Computed values

At the r2SCAN level, Sc35GeN32 (P4/mmm, No. 123) shows a formation energy of -2.1 eV per atom.

According to r2SCAN, Mo3Ta2Mg2Si2N10 (R3m, No. 160) has a formation energy of -1.1 eV per atom.

At the PET-MAD, on structures that it relaxed and DFT didn't level, a (101)-oriented surface of CdPt (P4/mmm, No. 123) (remark: on (101)) shows a barrier to splitting gaseous H2 by a learned potential, which relaxed the structures of 0.00 eV.

At the r²SCAN+rVV10 level, Sr7Cs2 (P-3m1, No. 164) shows a volume of 62 Å³ per atom.

At the r2SCAN level, SnSr4NaSe2S2 (P2/c, No. 13) shows a volume of 29 Å³ per atom.

At the r2SCAN level, HfLaO3F (Cc, No. 9) shows a net magnetic moment of 0.0 μB per atom.

At the r²SCAN+U+rVV10 level, CuSeO4 (P-1) shows a bulk modulus of 60 GPa.

According to r²SCAN+rVV10, the (3-1-24) surface of KPb12MoS14 (R-3) has an ionization potential of 4.1 eV.

At the PBEsol level, the (012) surface of MnP-type NiSi (Pnma) (no spin) shows a work function of 4.7 eV. In experiments on NiSi (Pnma), the work function is 4.84 eV.

At the PBEsol level, Ba4NaB3N6 (Im-3m, No. 229) shows a density of 4.75 g/cm³ and an energy above competing phases of -36 meV/atom. In experiments on it, the density is 4.61 g/cm³ (cubic, calculated from X-ray cell).

At the r²SCAN+rVV10 level, In2Bi2Lu2S9 (P2_1/m, No. 11) shows a formation energy of -1.2 eV per atom.

At the the study of adsorption in HSE06 (starting from r²SCAN+rVV10's structures) level, the (001) surface of alpha-V2O5 (Pmmn) shows an adsorption energy of H by HSE06 of -0.76 eV.

According to r²SCAN+U, Li4Mg2Mn2Sc3AlO12 (C2) has an energy above competing phases of 43 meV/atom.

According to r²SCAN+U, VIn2O5 (Pna2_1, No. 33) (remark: the magnetic order is undecided) has a net magnetic moment of 0.1 μB per atom.

According to the study of doping limits (r²SCAN, against HSE06's band edges), GaCsS2-mC16 has a p-type doping limit above the valence-band top of 0.11 eV.

At the r2SCAN level, a (112)-oriented surface of Al2HfSi (I4/mmm, No. 139) shows a surface energy of 1.3 J/m².

According to r2SCAN, a (102)-oriented surface of AlCuPt2 (P4/mmm, No. 123) has an adsorption energy of F by r2SCAN of -0.90 eV.

At the HSE06+D3 level, ThCu2Bi6O8Br8 (I4/mmm, No. 139) shows a formation energy of -1.4 eV per atom.

According to r²SCAN+rVV10, Mo8Be2Li5Si14N32 (P-3m1, No. 164) has a mean surface energy of the equilibrium shape of 0.94 J/m², a share of the equilibrium shape on its main form of face of 78 %, a flatness of the equilibrium shape of 6.52, an elongation of the equilibrium shape of 1, a sphericity of the equilibrium shape of 0.54 and a formation energy of a 5 nm particle of -1.027 eV per atom.

According to r²SCAN+rVV10, Al5Ir8MgK2Ge2 (I4/mmm, No. 139) has a volume of 17 Å³ per atom.

According to r2SCAN, Co2HoP2 (I4/mmm, No. 139) has a density of 8.46 g/cm³, an energy above competing phases of -8 meV/atom and a states at Fermi level of 0.38 per eV per atom.

At the r2SCAN level, Sc2CuSr2BaNaO5Te2 (Cmme, No. 67) shows a density of 5.29 g/cm³, an energy above competing phases of 56 meV/atom and a cohesive energy of 5.31 eV/atom.

At the r²SCAN+rVV10 level, CsLiMg2Te3 (P2221) shows a density of 4.05 g/cm³, an energy above competing phases of 58 meV/atom and a cohesive energy of 3.08 eV/atom.

According to a learned potential, on slabs that it relaxed and DFT didn't, NaLi5Cu3Sn3 (P3m1) has a mean surface energy of the equilibrium shape, from slabs that a learned potential relaxed and DFT didn't of 0.43 J/m², a share of the equilibrium shape on its main form of face, from slabs that a learned potential relaxed and DFT didn't of 64 %, a flatness of the equilibrium shape, from slabs that a learned potential relaxed and DFT didn't of 3.33, an elongation of the equilibrium shape, from slabs that a learned potential relaxed and DFT didn't of 1 and a sphericity of the equilibrium shape, from slabs that a learned potential relaxed and DFT didn't of 0.70.

At the r2SCAN level, a dilute Cu solute in Fe4Co3 (R-3m) shows a heat of solution of Cu of 0.22 eV, a heat of solution of Cu at saturation of 0.22 eV, a change of volume by one atom of Cu of 0.0 Å³ and an excess of the heat at saturation over that from the element of 0.00 eV.

According to QSGW, BiAuBa2 (Fm-3m, No. 225) has a calculated band gap of 1.1 eV.

According to r²SCAN+U, a (20-1)-oriented surface of WAlO4 (C2/m, No. 12) has an ionization potential of 6.1 eV.

According to r2SCAN, BaLaWReN6 (R3) has a net magnetic moment of 0.0 μB per atom.

At the r2SCAN level, Al4SrK2Si4 (I4/mmm, No. 139) shows a formation energy of -0.2 eV per atom.

According to r²SCANh, full-Heusler TiRu2Si has a volume of 13 Å³ per atom.

At the r²SCAN+U level, Ba3Ni2CrP6O21 (P-1, No. 2) shows a bulk modulus of 63 GPa.

According to r²SCAN+rVV10, BaSrLaIn5As6 (P3m1) has a density of 5.67 g/cm³, an energy above competing phases of 34 meV/atom and a cohesive energy of 3.70 eV/atom.